Computed values

- Pt(111)/Pca2_1-Hf0.5Zr0.5O2(111)/Pt(111) junction in short circuit, 6 cation planes thick, ordered alloy, fcc Pt strained to fit the film, abrupt single-domain model, polarization counted from cubic fluorite, with Si in place of all the outermost cations at its top interface: r2SCAN+rVV10 (remark: not checked against measurements; an electrode reconstructed) bias V_TE on the top electrode for degenerate ±P states (linear approximation) -1.65 V
- shorted FeCAP made of (001)-oriented Pca21 HfO2 and (111)-oriented, titanium-terminated TiN electrodes, 8 cation planes thick, rock-salt TiN strained to fit the film, abrupt single-domain model, polarization counted from cubic fluorite, with 1 O removed for each outermost cation at its top interface: r2SCAN+rVV10 (remark: not checked against measurements) bias V_TE on the top electrode for degenerate ±P states (linear approximation) 0.11 V
- shorted FeCAP made of (001)-oriented Pca21 Hf0.5Zr0.5O2 and (100)-oriented, oxygen-terminated RuO2 electrodes, 8 cation planes thick, ordered alloy, rutile RuO2 strained to fit the film, abrupt single-domain model, polarization counted from cubic fluorite, with 1 O added for each outermost cation at its top interface: r2SCAN+rVV10 (remark: not checked against measurements; carriers spilled into the film in r2SCAN+rVV10, so barriers and fields reflect a pinned band edge, not the interface) bias V_TE on the top electrode for degenerate ±P states (linear approximation) 0.85 V